{"formula": "Ba2GaNbO6", "sg": "Fm-3m, #225", "xc": "WC", "remark": "doubtful", "hole mass (harmonic mean over directions) [m_e]": 1.250}
{"formula": "Sc2SiSe", "sg": "R-3m", "xc": "SCAN", "computed band gap [eV]": 0.00}
{"formula": "Ga2AlBP3Sb", "sg": "P3m1, #156", "case": "(0001) plane strained biaxially by +1.5%, remaining dimensions unchanged", "xc": "HSE06", "computed band gap [eV]": 0.00}
{"formula": "ordered Sn0.1Ge0.1Si0.8", "sg": "Imm2, #44", "xc": "PET-MAD-S 1.6 (machine-learned potential)", "lowest optical phonon at the zone centre (negative if imaginary) [cm⁻¹]": 71.32}